Simulation summary

According to rev-vdW-DF2, NbTaP2 in Imm2, No. 44 (+1% (001) biaxial strain) has a ΔE vs. the undeformed cell of 3.878 meV/atom and a direction-averaged in-plane stress σip (positive for tension) of 3.793 GPa.
At the PET-OMat-S (machine-learned potential) level, Ti2Ta2Co5Ni in P4mm (-2% uniaxial strain along [001]) shows a ΔE vs. the undeformed cell of 3.243 meV/atom and a σ (uniaxial, tension positive) of -3.809 GPa.
According to PET-OMAD-S (machine-learned potential), Cu8SbAs3 in Amm2, No. 38 (-1% (010) biaxial strain) has a ΔE vs. the undeformed cell of 1.512 meV/atom and a direction-averaged in-plane stress σip (positive for tension) of -1.765 GPa.
According to GGA-PBEsol, Hf2Ti3N5 in C2/m (-2.4% biaxial strain in the (001) plane, other dimensions held) (remark: doubtful) has a ΔE vs. the undeformed cell of 27.14 meV/atom.
According to PET-OMAD-S (machine-learned potential), AlIn2PSb2 in Cm, No. 8 (+0.8% (001) biaxial strain) has a ΔE vs. the undeformed cell of 0.876 meV/atom and a direction-averaged in-plane stress σip (positive for tension) of 0.597 GPa.
According to GGA-PBEsol, CuNa2LiSe2 in P-6m2, No. 187 (+1% biaxial strain parallel to (0001), zero out-of-plane strain) has a ΔE vs. the undeformed cell of 1.568 meV/atom and a direction-averaged in-plane stress σip (positive for tension) of 1.331 GPa.
According to DFT-LDA, MgS in P6_3mc, No. 186 (+2.4% biaxial strain parallel to (0001), zero out-of-plane strain) has a ΔE vs. the undeformed cell of 10.73 meV/atom and a direction-averaged in-plane stress σip (positive for tension) of 3.133 GPa.
According to GGA-PBE, Ti3SrBa2O9 in Pm, No. 6 (+1.6% biaxial strain parallel to (001), zero out-of-plane strain) has a ΔE vs. the undeformed cell of 4.970 meV/atom and a direction-averaged in-plane stress σip (positive for tension) of 3.929 GPa.
At the PET-OMAD-S (machine-learned potential) level, Sn5SSe4 in R-3m, No. 166 (-0.5% (0001) biaxial strain) shows a ΔE vs. the undeformed cell of 0.205 meV/atom and a direction-averaged in-plane stress σip (positive for tension) of -0.253 GPa.
According to r²SCAN, delta′-NbN in P63/mmc (-2% biaxial strain in the (11-20) plane) (remark: doubtful: it includes the strain energy of another functional's geometry) has a ΔE vs. the undeformed cell of 33.71 meV/atom.
At the r²SCAN level, Ti3HfSi4 in Pm, No. 6 (+2% biaxial strain parallel to (001), zero out-of-plane strain) (remark: doubtful) shows a ΔE vs. the undeformed cell of 13.41 meV/atom.
At the r2SCAN+D3(BJ) level, HgBr in I4/mmm (+3.38% shear strain between [110] and [001]) shows a ΔE vs. the undeformed cell of 0.890 meV/atom and a tangential stress of 0.279 GPa.
According to PET-OMAD-S (machine-learned potential), W4VN5 in P-6m2, No. 187 (-2.25% (0001) biaxial strain) has a ΔE vs. the undeformed cell of 18.46 meV/atom and a direction-averaged in-plane stress σip (positive for tension) of -14.00 GPa.
According to PET-MAD-S 1.6 (machine-learned potential), Al2In2AsPSb2 in Pmm2, No. 25 (-4.5% [100] uniaxial strain, lateral dimensions fixed) has a ΔE vs. the undeformed cell of 17.32 meV/atom and a σ (uniaxial, tension positive) of -4.485 GPa.
At the DFT-LDA level, AuLaCaSi3 in Amm2, No. 38 (-2.25% (001) biaxial strain) (remark: doubtful) shows a ΔE vs. the undeformed cell of 9.842 meV/atom.
At the GGA-PBEsol level, cubic perovskite NiKF3 (+1.6% biaxial strain parallel to (001), zero out-of-plane strain) (remark: doubtful) shows a ΔE vs. the undeformed cell of 3.119 meV/atom and a direction-averaged in-plane stress σip (positive for tension) of 3.196 GPa.
According to DFT-LDA, a two-dimensional crystal of Ge2PBr (biaxially strained in plane by -1%) has a ΔE vs. the undeformed cell of 1.313 meV/atom and a mean in-plane 2D stress (positive = tensile) of -1.061 N/m.
At the DFT-LDA level, a two-dimensional crystal of SnGeBi4Te8 (uniaxial ΔL/L0 = +2% along the in-plane direction orthogonal to a shortest lattice vector) shows a ΔE vs. the undeformed cell of 2.288 meV/atom and a uniaxial membrane stress (negative in compression) of 1.604 N/m.
According to MACE-MPA-0+D3(BJ) (machine-learned potential), In8Se5S3 in P3m1, No. 156 ([1-100], [11-20] shear strain component = +0.75%) has a ΔE vs. the undeformed cell of 0.110 meV/atom and a tangential stress of 0.163 GPa.
According to GGA-PBEsol, Mg6N2PSb in P4/mmm, No. 123 (under uniaxial strain of -2.4% in the [110] direction) has a ΔE vs. the undeformed cell of 5.152 meV/atom and a σ (uniaxial, tension positive) of -4.523 GPa.
According to GGA-PBE, Zr2PbBaO6 in Amm2, No. 38 (+2.4% (001) biaxial strain) has a ΔE vs. the undeformed cell of 13.52 meV/atom and a direction-averaged in-plane stress σip (positive for tension) of 6.061 GPa.
At the PET-OMat-S (machine-learned potential) level, ZrHf2C3 in Cmcm, No. 63 (-2.4% biaxial strain parallel to (001), zero out-of-plane strain) shows a ΔE vs. the undeformed cell of 28.45 meV/atom and a direction-averaged in-plane stress σip (positive for tension) of -15.93 GPa.
At the GGA-PBEsol level, Cu2Sc2S3Se in C2 (-2% uniaxial strain along [100]) shows a ΔE vs. the undeformed cell of 0.737 meV/atom.
At the PET-OMAD-S (machine-learned potential) level, stannite CdCu2GeSe4 in I-42m, No. 121 (-0.75% (110) biaxial strain) shows a ΔE vs. the undeformed cell of 0.817 meV/atom and a direction-averaged in-plane stress σip (positive for tension) of -0.785 GPa.
At the SevenNet-0 (machine-learned potential) level, CaCdCo4O8 in F-43m (+2% biaxial strain in the (001) plane) shows a ΔE vs. the undeformed cell of 0.774 meV/atom and a direction-averaged in-plane stress σip (positive for tension) of 0.444 GPa.
At the GGA-PBE level, Cu3Ba2LuO6 in P4/mmm, No. 123 (+2.4% [001] uniaxial strain, lateral dimensions fixed) shows a ΔE vs. the undeformed cell of 2.399 meV/atom and a σ (uniaxial, tension positive) of 2.327 GPa.
At the MACE-MPA-0 (machine-learned potential) level, ZnMgO2 in R-3m, No. 166 (-1.5% (0001) biaxial strain) shows a ΔE vs. the undeformed cell of 4.772 meV/atom and a direction-averaged in-plane stress σip (positive for tension) of -5.272 GPa.
At the GGA-PBE level, chalcopyrite AlCuSe2 in I-42d, No. 122 (+1.5% (001) biaxial strain) shows a ΔE vs. the undeformed cell of 2.112 meV/atom and a direction-averaged in-plane stress σip (positive for tension) of 1.091 GPa.
At the DFT-LDA level, Cd4Te3Se in P-43m, No. 215 (-1.5% (111) biaxial strain) shows a ΔE vs. the undeformed cell of 3.941 meV/atom and a direction-averaged in-plane stress σip (positive for tension) of -1.245 GPa.
At the GGA-PBE level, Al2Ga2Sb3P in P3m1, No. 156 (+1.5% (0001) biaxial strain) (remark: doubtful: it includes the strain energy of another functional's geometry) shows a ΔE vs. the undeformed cell of -2.973 meV/atom.
At the RPBE level, CaCsI2Br in Pmmm, No. 47 (+2% biaxial strain parallel to (001), zero out-of-plane strain) shows a ΔE vs. the undeformed cell of 3.470 meV/atom and a direction-averaged in-plane stress σip (positive for tension) of 0.569 GPa.
According to rev-vdW-DF2, a two-dimensional crystal of AlN (biaxially strained in plane by +1.6%) has a ΔE vs. the undeformed cell of 13.40 meV/atom and a mean in-plane 2D stress (positive = tensile) of 3.089 N/m.